According to r²SCAN+U, CsBa2UO5 (Immm) has an electron density-of-states effective mass of 2.4 m_0, an effective conduction band density of states (300 K) of 9.5e+19 cm^-3, an energy offset of the next same-spin conduction band of 0.31 eV, a DOS effective mass m*_DOS (holes) of 19 m_0, an effective density of states for holes at room temperature of 2e+21 cm^-3 and a VB1–VB2 splitting in the spin channel of the VBM of 1.13 eV.

According to r²SCAN+rVV10, C11H9Br3Cu2N2O2 (P-1) has an electron density-of-states effective mass of 4.4 m_0, an effective conduction band density of states (300 K) of 2.3e+20 cm^-3, an energy offset of the next same-spin conduction band of 0.01 eV, an energy of the opposite-spin conduction band minimum above the CBM of 1.71 eV, a mh* of 32 m_0 and a DOS effective mass m*_DOS (holes) of 9.9 m_0.

At the r²SCAN+rVV10 level, K2Sn2S5 (C2/c) shows an electron density-of-states effective mass of 1.0 m_0, an effective conduction band density of states (300 K) of 2.5e+19 cm^-3, an energy separation to the next conduction band of 0.00 eV, a mh* of 1.4 m_0, a DOS effective mass m*_DOS (holes) of 2.2 m_0 and an effective density of states for holes at room temperature of 8.1e+19 cm^-3.

According to r²SCAN+rVV10, C11H9N3 (P-1) has an electron density-of-states effective mass of 7.5 m_0, an effective conduction band density of states (300 K) of 5.1e+20 cm^-3, an energy separation to the next conduction band of 0.08 eV, a mh* of 19 m_0, a DOS effective mass m*_DOS (holes) of 11 m_0 and an effective density of states for holes at room temperature of 9.7e+20 cm^-3.

According to DFT-r2SCAN, Cu3(PO4)2 (R3) has an electron density-of-states effective mass of 20 m_0, an effective conduction band density of states (300 K) of 2.2e+21 cm^-3, an energy offset of the next same-spin conduction band of 0.01 eV, a mh* of 3.7 m_0, a DOS effective mass m*_DOS (holes) of 4.4 m_0 and an effective density of states for holes at room temperature of 2.3e+20 cm^-3.

At the r²SCAN+rVV10 level, PrNdCl6 (P-6) shows an electron density-of-states effective mass of 1.2 m_0, an effective conduction band density of states (300 K) of 3.2e+19 cm^-3, an energy separation to the next conduction band of 0.24 eV, a mh* of 2.8 m_0, a DOS effective mass m*_DOS (holes) of 5.9 m_0 and an effective density of states for holes at room temperature of 3.6e+20 cm^-3.

According to r²SCAN+rVV10, C6H4N4O2Zn (P212121) has an electron density-of-states effective mass of 8.4 m_0, an effective conduction band density of states (300 K) of 6.1e+20 cm^-3, an energy separation to the next conduction band of 0.00 eV, a mh* of 10 m_0, a DOS effective mass m*_DOS (holes) of 8.2 m_0 and an effective density of states for holes at room temperature of 5.9e+20 cm^-3.

At the DFT-r2SCAN level, Sr6PaO8 (Fm-3m) shows an electron density-of-states effective mass of 1.4 m_0, an effective conduction band density of states (300 K) of 4.3e+19 cm^-3, an energy offset of the next same-spin conduction band of 0.00 eV, a mh* of 4.7 m_0, a DOS effective mass m*_DOS (holes) of 2.9 m_0 and an effective density of states for holes at room temperature of 1.3e+20 cm^-3.

At the r²SCAN+U level, Co3Mn3Sb2O16 (P1) shows an electron density-of-states effective mass of 16 m_0, an effective conduction band density of states (300 K) of 1.7e+21 cm^-3, an energy offset of the next same-spin conduction band of 0.07 eV, a mh* of 23 m_0, a DOS effective mass m*_DOS (holes) of 13 m_0 and an effective density of states for holes at room temperature of 1.2e+21 cm^-3.

At the r²SCAN+rVV10 level, SiH (P-3m1) shows an electron density-of-states effective mass of 2.0 m_0, an effective conduction band density of states (300 K) of 7.2e+19 cm^-3, an energy separation to the next conduction band of 1.20 eV, a mh* of 0.50 m_0, a DOS effective mass m*_DOS (holes) of 1.8 m_0 and an effective density of states for holes at room temperature of 6.1e+19 cm^-3.

According to DFT-r2SCAN, Cs3OsH7 (Fmm2) has an electron density-of-states effective mass of 0.79 m_0, an effective conduction band density of states (300 K) of 1.8e+19 cm^-3, an energy separation to the next conduction band of 0.22 eV, a mh* of 13 m_0, a DOS effective mass m*_DOS (holes) of 16 m_0 and an effective density of states for holes at room temperature of 1.6e+21 cm^-3.

At the r²SCAN+U level, LiBaNiF6 (Cc) shows an electron density-of-states effective mass of 15 m_0, an effective conduction band density of states (300 K) of 1.5e+21 cm^-3, an energy offset of the next same-spin conduction band of 0.00 eV, an energy of the opposite-spin conduction band minimum above the CBM of 1.51 eV, a mh* of 13 m_0 and a DOS effective mass m*_DOS (holes) of 8.0 m_0.

According to r²SCAN+rVV10, NbO(N2H6)F5·H2O (Pnma) has an electron density-of-states effective mass of 14 m_0, an effective conduction band density of states (300 K) of 1.2e+21 cm^-3, an energy separation to the next conduction band of 0.00 eV, a mh* of 8.7 m_0, a DOS effective mass m*_DOS (holes) of 9.3 m_0 and an effective density of states for holes at room temperature of 7.2e+20 cm^-3.

According to r²SCAN+U, Ba3Fe10SnO20 (C2/m) has an electron density-of-states effective mass of 16 m_0, an effective conduction band density of states (300 K) of 1.5e+21 cm^-3, an energy offset of the next same-spin conduction band of 0.00 eV, a mh* of 10 m_0, a DOS effective mass m*_DOS (holes) of 7.0 m_0 and an effective density of states for holes at room temperature of 4.6e+20 cm^-3.

According to DFT-r2SCAN, Ca3(BO3)2 (P-1) has an electron density-of-states effective mass of 0.70 m_0, an effective conduction band density of states (300 K) of 1.5e+19 cm^-3, an energy separation to the next conduction band of 1.01 eV, a mh* of 1.9 m_0, a DOS effective mass m*_DOS (holes) of 2.6 m_0 and an effective density of states for holes at room temperature of 1e+20 cm^-3.

At the DFT-r2SCAN level, Na2(HF2)F2 (P2/m) shows an electron density-of-states effective mass of 7.3 m_0, an effective conduction band density of states (300 K) of 4.9e+20 cm^-3, a mh* of 14 m_0, a DOS effective mass m*_DOS (holes) of 11 m_0, an effective density of states for holes at room temperature of 9.7e+20 cm^-3 and a VB1–VB2 splitting in the spin channel of the VBM of 0.00 eV.

According to r²SCAN+rVV10, C11H8F7N2O3PS (Pc) has an electron density-of-states effective mass of 13 m_0, an effective conduction band density of states (300 K) of 1.1e+21 cm^-3, an energy separation to the next conduction band of 0.00 eV, a DOS effective mass m*_DOS (holes) of 29 m_0, an effective density of states for holes at room temperature of 3.9e+21 cm^-3 and a splitting of the top two valence bands of 0.00 eV.

At the r²SCAN+U level, MnCrV4O12 (P1) shows an electron density-of-states effective mass of 11 m_0, an effective conduction band density of states (300 K) of 9.1e+20 cm^-3, an energy offset of the next same-spin conduction band of 0.12 eV, a mh* of 3.1 m_0, a DOS effective mass m*_DOS (holes) of 3.5 m_0 and an effective density of states for holes at room temperature of 1.6e+20 cm^-3.

According to r²SCAN+U, β-FeSO4 has an electron density-of-states effective mass of 16 m_0, an effective conduction band density of states (300 K) of 1.7e+21 cm^-3, an energy offset of the next same-spin conduction band of 0.00 eV, a DOS effective mass m*_DOS (holes) of 24 m_0, an effective density of states for holes at room temperature of 2.9e+21 cm^-3 and a VB1–VB2 splitting in the spin channel of the VBM of 0.00 eV.

At the r²SCAN+rVV10 level, C3H9Cl2CuNO2 (P21/c) shows an electron density-of-states effective mass of 11 m_0, an effective conduction band density of states (300 K) of 9.7e+20 cm^-3, an energy offset of the next same-spin conduction band of 0.00 eV, an energy of the opposite-spin conduction band minimum above the CBM of 3.16 eV, a mh* of 4.6 m_0 and a DOS effective mass m*_DOS (holes) of 5.5 m_0.

According to DFT-r2SCAN, Na5AgGe2S7 (C2/c) has an electron density-of-states effective mass of 0.39 m_0, an effective conduction band density of states (300 K) of 6e+18 cm^-3, an energy separation to the next conduction band of 0.41 eV, a mh* of 3.4 m_0, a DOS effective mass m*_DOS (holes) of 3.8 m_0 and an effective density of states for holes at room temperature of 1.9e+20 cm^-3.

According to r²SCAN+rVV10, AcSbOSe2 (P4/nmm) has an electron density-of-states effective mass of 0.72 m_0, an effective conduction band density of states (300 K) of 1.5e+19 cm^-3, an energy separation to the next conduction band of 0.00 eV, a mh* of 0.056 m_0, a DOS effective mass m*_DOS (holes) of 0.45 m_0 and an effective density of states for holes at room temperature of 7.5e+18 cm^-3.

According to r²SCAN+rVV10, C17H13CuN3O6 (C2) has an electron density-of-states effective mass of 13 m_0, an effective conduction band density of states (300 K) of 1.2e+21 cm^-3, an energy offset of the next same-spin conduction band of 0.26 eV, an energy of the opposite-spin conduction band minimum above the CBM of 0.93 eV, a DOS effective mass m*_DOS (holes) of 8.6 m_0 and an effective density of states for holes at room temperature of 6.3e+20 cm^-3.

According to DFT-r2SCAN, Ag2MnTi2S6 (P-31m) has an electron density-of-states effective mass of 2.1 m_0, an effective conduction band density of states (300 K) of 7.5e+19 cm^-3, an energy offset of the next same-spin conduction band of 0.00 eV, a mh* of 1.8 m_0, a DOS effective mass m*_DOS (holes) of 2.7 m_0 and an effective density of states for holes at room temperature of 1.1e+20 cm^-3.